1. Cl-covered Si(110), reaction GeCl2(g) + Cl* → GeCl3* (insertion in a surface bond) at a surface Si atom, 1.25 nm² cell: RPBE//r2SCAN+rVV10 (remark: not checked against measurements; includes the strain of a crowded layer) activation barrier (from the adsorbed state) 2.33 eV, transition-state energy (relative to the separated reactants) 2.52 eV, reverse barrier 1.27 eV, overall barrier (largest rise from any state to a later one) 2.52 eV
2. amorphous SiO<sub>2</sub> surface bearing 4.1 OH groups per nm², reaction O-H* + Si(nPr)(OMe)3 → O-Si(OMe)3* + C3H8 (first ligand exchange), 1.45 nm² surface cell: RPBE//r2SCAN+rVV10 (remark: r2SCAN+rVV10 missed its lab check on barriers; one patch of a glass that a learned potential made) activation barrier (from the adsorbed state) 2.39 eV, transition-state energy (relative to the separated reactants) 2.44 eV, reverse barrier (from the adsorbed products) 3.54 eV, overall barrier (largest rise from any state to a later one, desorption included) 2.44 eV